{"compound": "Sr3CaSb8", "space_group": "Cm", "method": "PBEsol", "B0 [GPa]": 37}
{"compound": "calcium gallium oxide Ca3GaO", "space_group": "Pm-3m", "method": "PBEsol", "B0 [GPa]": 55}
{"compound": "Sn2Au4SbBi", "space_group": "I4/mmm", "method": "PBEsol", "B0 [GPa]": 87}
{"compound": "Ga5PAs3Sb", "space_group": "Imm2", "method": "GFN1-xTB (tight binding)", "B0 [GPa]": 59}
{"compound": "intermetallic TaPt6Al", "space_group": "P4/mmm", "method": "PBEsol", "B0 [GPa]": 268}
{"compound": "HfIrCuIn", "space_group": "F-43m", "method": "PET-OMAD-S (machine-learned potential)", "B0 [GPa]": 167}
{"compound": "intermetallic ScCu2Al3", "space_group": "P6/mmm", "method": "HSE06", "B0 [GPa]": 105}
{"compound": "LaY2InN", "space_group": "P4/mmm", "method": "PET-OMAD-S (machine-learned potential)", "B0 [GPa]": 79}
{"compound": "Ga2AlAsSb2", "space_group": "P3m1", "method": "PET-OMat-S (machine-learned potential)", "B0 [GPa]": 49}
{"compound": "BeMg2ZnS4", "space_group": "P-42m", "method": "LDA", "B0 [GPa]": 76}
{"compound": "magnesium bismuth nitride Mg2BiN", "space_group": "R-3m", "method": "LDA", "B0 [GPa]": 79}
{"compound": "CaSn2Te3", "space_group": "P-3m1", "method": "PBEsol", "B0 [GPa]": 44}
{"compound": "hafnium tantalum titanium nitride HfTaTi2N4", "space_group": "Cmmm", "method": "PBEsol", "B0 [GPa]": 309}
{"compound": "Al7P2As4Sb", "space_group": "R3m", "method": "PET-OMAD-S (machine-learned potential)", "B0 [GPa]": 68}
{"compound": "CdBe3S2Te2", "space_group": "Pm", "method": "PBEsol", "B0 [GPa]": 65}
{"compound": "K4SeTe", "space_group": "R-3m", "method": "PBEsol", "B0 [GPa]": 16}